Simulation summary

r²SCAN run on Mg3In2Ga2 [#2] finished: reflectance (450 nm) = 83 %, reflectance (550 nm) = 82 %, reflectance (633 nm) = 81 %, reflectance (650 nm) = 81 %
r²SCAN run on Ca5CdPb3 [P63/mcm] finished: reflectance (450 nm) = 57 %, reflectance (550 nm) = 55 %, reflectance (633 nm) = 48 %, reflectance (650 nm) = 49 %
r²SCAN run on YPt2Ga3 [#191] finished: reflectance (450 nm) = 43 %, reflectance (550 nm) = 46 %, reflectance (633 nm) = 51 %, reflectance (650 nm) = 51 %
r²SCAN run on RhPdCuGa [F-43m] finished: reflectance (450 nm) = 52 %, reflectance (550 nm) = 55 %, reflectance (633 nm) = 53 %, reflectance (650 nm) = 53 %